DFT results

According to HSE06 hybrid DFT, Mg2CdZn2Se5 (space group Imm2) has a calculated band gap of 2.45 eV.

At the r2SCAN meta-GGA level, BaAlGeH (space group No. 156) shows a calculated density of 4.59 g/cm^3, an energy relative to the most stable decomposition products of -92 meV/atom and a cohesive energy of 3.60 eV per atom.

According to a search for hops corrected in HSE06 (with a learned potential, which alone relaxed some or all structures), SrTi(BO3)2 (space group No. 148) has an E_m (Cu_i, lowest-barrier path, HSE06) of 0.06 eV.

According to r2SCAN meta-GGA, Ni5IrIn3Pb3 (space group Pmm2) has an E_f of -0.06 eV per atom.